DFT-PBEsol predicts that the Ge_Si^0 defect (site 2 of 3) in ordered Ge0.625Si0.375 [P1] (32-atom host supercell) has an average outward breathing displacement of the defect's nearest neighbours of 0.040 Å and a displacement d_max of the most displaced host atom of 0.041 Å.
DFT-r2SCAN predicts that the Ti_Hf^0 defect in HfTi2N3 [I4/mmm] (30-atom host supercell) has an average outward breathing displacement of the defect's nearest neighbours of -0.024 Å and a displacement d_max of the most displaced host atom of 0.037 Å.